Simulation summary

Within ωB97M-V//ωB97X-D3(BJ), P(NCO)3⁻(g) → P(NCO)2(g) + NCO⁻(g) (remark: not checked against measurements) is found to have a ΔE of dissociation at 0 K of 0.91 eV.

Within HSE06, (Zn, W) co-doped monoclinic ZrO2 (P21/c) with 3.12% Zn and 3.12% W on the cation sites (0 GPa, Zr30ZnWO64 quasirandom supercell, single configuration) is found to have a mean static dielectric constant at fixed strain of 20.1, an ε_min^S (static, smallest principal value) of 16.8, an intermediate principal static dielectric constant at constant strain of 20.9 and a maximum principal value of the clamped static dielectric tensor (constant strain) of 22.7.

Within HSE06, Cl at the C position in 4H-silicon carbide (4H polytype, charge 0, spin 1/2, on the hexagonal site of C, about Cs symmetry, nucleus: C with 4 Si at 1.83 to 1.90 Å, 1.83 Å from the atom with the most spin) is found to have an isotropic ¹³C hyperfine coupling constant of 22.1 MHz, a dipolar part of the ¹³C hyperfine interaction, (A∥ − A_iso)/2 of 2.63 MHz, an integrated spin magnetization in the atom's Voronoi volume of 0.034 electrons, a s-orbital spin population in the atom's PAW sphere of 0.003 electrons and a site-projected net spin of p character (PAW sphere) of 0.007 electrons.

Within B2GP-PLYP-D3(BJ)//ωB97X-D3(BJ), the gas-phase dissociative ionization e⁻ + WO(NMe2)2 → WO(NMe2) + NMe2⁺ + 2 e⁻ (remark: not checked against measurements; a ground state's spin is unsure; the ion is taken intact, though it has a lower isomer) is found to have a thermodynamic threshold (T = 0 K) of 13.26 eV.

a neutral Rb atom interacting with a neutral Cs atom in vacuum (lab energies for Cs on stationary Rb, classical scattering off the repulsive wall of the lowest electronic state found) was studied in scalar-relativistic r²SCAN (remark: not checked against measurements), where its stopping cross section due to elastic nuclear collisions at 256 eV equals 757 eV Å², its stopping cross section due to elastic nuclear collisions at 767 eV equals 1330 eV Å², its stopping cross section due to elastic nuclear collisions at 2555 eV equals 2310 eV Å² and its stopping cross section due to elastic nuclear collisions at 7665 eV equals 3640 eV Å².

Fe substituting for Zn at the I1 intrinsic stacking fault on (0001) in hexagonal zinc oxide [No. 186] (charge state +1) was studied in HSE06 on r²SCAN geometries (remark: not checked against measurements), where its dopant segregation energy at the site closest to the fault plane, taken from the side of the polar fault with the lower dopant energy, negative values meaning segregation is favored equals 0.020 eV and its dopant segregation energy at the most favorable site near the fault, taken from the side of the polar fault with the lower dopant energy, negative values meaning segregation is favored equals -0.004 eV.

Within B2GP-PLYP-D3(BJ)//ωB97X-D3(BJ), the gas-phase dissociative electron attachment e⁻ + TaF4(OH) → TaF3(OH)⁻ + F (remark: not checked against measurements) is found to have a thermodynamic threshold (T = 0 K) of 4.52 eV.

An O atom (bonded to 2 Ga and 1 Zn; 3.42 Å from the defect) at an O vacancy (charge 0; the missing O was bonded to 2 Ga and 1 Zn; nearest metals Ga at 1.7 Å, Ga at 1.8 Å, Zn at 1.9 Å, Zn at 2.9 Å and Zn at 3.6 Å) in low-density amorphous InGaZnO4 (5.24 g/cm³) was studied in r²SCAN (remark: not checked against measurements; a learned potential made the glass; with the core hole its sign may differ), where its O 1s BE shift (initial state only) vs. mean O BE of the defect-free film equals 0.04 eV and its initial-state O 1s core-level binding energy shift relative to the same atom in the defect-free structure equals 0.05 eV.

Within optB88-vdW//rev-vdW-DF2, the Mo2N(001) slab (β phase, Mo/N termination) with Mo(PF3)6 adsorbed (remark: the same calculation in rev-vdW-DF2 missed its lab check) is found to have an adsorption energy E_ads (negative = bound) of -0.82 eV and a formation energy relative to Mo(s), HF(g), PH3(g) and H2(g) of -13.22 eV.

an O vacancy with added 2 H near the interface of SiO2 on the polar faces of 4H-SiC (0.9 Å into the amorphous SiO2 from interface 1, the Si face (0001) of 4H-SiC against SiO2) was studied in HSE06 (remark: one site in one model; the passivant doesn't stay bonded at the defect; not checked against measurements), where its binding energy (positive if bound) relative to 2 separate atoms of interstitial H 4.1 Å into the amorphous SiO2 (Fermi level at the VBM of 4H-SiC) equals 0.52 eV.

Within r²SCAN, an O atom (bonded to 2 In and 2 Ga; 2.61 Å from the defect) at an O vacancy holding one H (charge +1; as H on metal; the missing O was bonded to 3 In and 1 Ga; nearest metals In at 1.9 Å, In at 2.5 Å, In at 2.6 Å, Ga at 2.7 Å and Zn at 3.0 Å) in amorphous In-Ga-Zn oxide (In:Ga:Zn = 1:2:1) (remark: such values missed their lab check; a learned potential made the glass; includes a lasting rearrangement of the glass) is found to have a C_Q(¹⁷O) of -1.15 MHz and an EFG tensor asymmetry of 0.62.

A C atom (bonded to 3 H and C; 1.6 Å above the adsorbate-free surface's top heavy atom; one of 2 alike) of intact adsorbed GaEt3 on α-cristobalite SiO2 (101) with silanol number αOH = 4.9 nm⁻² (single silanols) (adsorbate coverage of 0.61 per nm²) was studied in r²SCAN ΔSCF on r²SCAN+rVV10 geometries (remark: not checked against measurements), where its C 1s XPS chemical shift vs. C bonded to 3 H and one C in gaseous TEGa equals -0.94 eV, its initial-state part of the C 1s shift (relative to C bonded to 3 H and C in gaseous GaEt3) equals -0.23 eV and its final-state (screening) part of the C 1s shift (relative to C bonded to 3 H and C in gaseous GaEt3) equals -0.71 eV.

Within r²SCAN+rVV10, Se-site Te in free-standing GaSe single layer (remark: not checked against measurements) is found to have an E_f^0 referenced to solid tellurium and solid selenium of 0.64 eV.

The band of the Ga-N stretch of NH2 bonded to Ga (mixed with the torsion of NH2 bonded to Ga; motion of the slab's own bonds; 10 modes per cell) on GaN(0001), with NH2 on three in four of the top Ga atoms and NH3 on the rest (1.0 nm² cell) was studied in GGA-PBEsol (remark: the slab has an unscreened polarization field), where its mean harmonic wavenumber weighted by IR intensity equals 539 1/cm.

One H2 molecule in amorphous Ta2O5 network (one amorphous cell, at its Ta5O5 ring bottleneck, nearest atom 1.83 Å from the center in the gas-free matrix, minimum penetrant–matrix distance H–O 2.14 Å) was studied in r²SCAN+rVV10 (remark: a learned potential made the glass), where its length of the jump through the saddle point equals 3.1 angstrom, its greatest start-to-end displacement of an atom of the glass matrix in the activated hop equals 0.3 angstrom, its activation energy for that single hop out of the shallower well (coarser computational settings) equals 0.05 eV and its hopping barrier for that one jump from its deeper minimum, using coarser settings equals 0.32 eV.

the gas-phase reaction ZnCpMe → ZnMe + Cp was studied in a collision-limit estimate on ωB97M(2)//PBE0-D3(BJ) (remark: not checked against measurements), where its upper-limit estimate of log10(k∞ / s⁻¹) at T = 200 °C equals -15.5, its upper-limit estimate of log10(k∞ / s⁻¹) at T = 300 °C equals -9.3 and its upper-limit estimate of log10(k∞ / s⁻¹) at T = 400 °C equals -5.0.

SiI4 adsorbed on β-Si3N4(0001) with 6.0 NH2 and 6.0 NH per nm² (coverage 0.67 per nm², intact) was studied in r²SCAN+rVV10, where its E_def(surface) equals 0.02 eV, its E_def(adsorbate) equals 0.01 eV, its ΔE_int of the deformed adsorbate and slab equals -0.57 eV, its change in nonlocal dispersion energy on adsorption equals -0.38 eV, its zero-point vibrational energy difference upon adsorption equals 0.01 eV and its highest harmonic ν̃ of the adsorbate equals 410 1/cm.

Within binary-encounter-Bethe (BEB) theory on Hartree-Fock orbitals with an ωB97M-V threshold, gaseous VO(OiPr) (name: isopropoxooxovanadium) (remark: not checked against measurements; its ionization threshold is unsure; Hartree-Fock's electronic state may differ from DFT's) is found to have a total electron impact ionisation cross-section at 10 eV of 0.219 Å², a total electron impact ionisation cross-section at 12 eV of 0.515 Å², a total electron impact ionisation cross-section at 15 eV of 1.68 Å², a total electron impact ionisation cross-section at 20 eV of 4.64 Å², a total electron impact ionisation cross-section at 30 eV of 9.11 Å² and a total electron impact ionisation cross-section at 50 eV of 13.1 Å².

a Ru monomer on V(110) was studied in GGA-PBEsol (remark: the same calculation in r2SCAN+rVV10 missed its lab check on barriers), where its lowest hopping diffusion barrier equals 0.363 eV.

Within RPBE ΔSCF on r²SCAN+rVV10 geometries, a surface W atom (bonded to H and 10 W, and to C and Si of the adsorbate; 0.1 Å above the adsorbate-free surface's top heavy atom; one of 2 alike) beside reacted SiHMe3 (split into C3H9Si (on W) and H (on W)) on clean W(110) (adsorbate coverage of 0.88 per nm²) (remark: its lab check passed, but had no case like this; other products may be lower) is found to have a W 4f7/2 core-level binding energy (CLBE, Fermi-level reference, aligned to one measured peak) of 31.34 eV and an EB(W 4f7/2) − EB(substrate W 4f7/2) of -0.05 eV.

The reaction RuO4 → RuO2* + O* + O* (in which further bonds part too) on bare TiN(100) (1.16 nm² cell) was studied in RPBE//r²SCAN+rVV10 (remark: not checked against measurements; a structure isn't fully relaxed; other bonds change too), where its final-state energy with products adsorbed, relative to reactants at infinite separation equals -5.39 eV.

the Si–H bond-breaking reaction of Si(GeH3)(SiH3)2–H, a cluster model for SiGe, with OH⁻(aq) (3 added explicit waters, c(etchant) = 1 mol/L, along the associative path) was studied in LC-ωPBE-D3(BJ)/SMD//B3LYP-D4 (remark: this method missed its lab check), where its free energy of activation ΔG_act (25 °C, max. rise from reactants or any prior minimum) equals 87.6 kJ mol⁻¹ and its lg(k/s⁻¹) per bond from Eyring theory at 25 °C and c(etchant) = 1 mol/L equals -2.6.

Within CCSD(T)//ωB97X-D3(BJ), electron-impact ion-pair formation from gas-phase BHFCl giving BHCl⁺ and F⁻ (remark: not checked against measurements) is found to have a thermodynamic threshold (T = 0 K) of 11.40 eV.

Cs adatom on a free-standing 1H-WSe2 monolayer containing a single top-layer Se vacancy was studied in HSE06+rVV10 on r²SCAN+rVV10 geometries (remark: not checked against measurements), where its energy barrier for penetration through the sheet from above, measured from the landing site equals 10.17 eV and its crossing barrier from the lower face to the upper face, with the landed adatom as initial state equals 9.62 eV.